Computed values

Compound; Symmetry; System; Functional; Theoretical smallest direct gap [eV]
orthorhombic Al2ZrO5; #63; sheared by +3.38% between the [100] and [001] axes; PBE0@PBE; 7.604